DFT results

interstitial H in amorphous InGaZnO4 (cooled at 3 K/ps) (charge 0, with H bonded to Zn at 1.66 Å, and 2.10 Å from the nearest O) was studied in r2SCAN meta-GGA (remark: a learned potential made the glass), where its Bader charge of H equals -0.15 e.